Computed values

When cubic CdS (110) on top of tetragonal CdGeAs2 (110) is calculated with r2SCAN+rVV10, the interface separation work (W_sep) is 1.16 J/m², the shortest cross-interface distance d_min is 2.35 Å and the interface dipole potential step is 0.17 eV.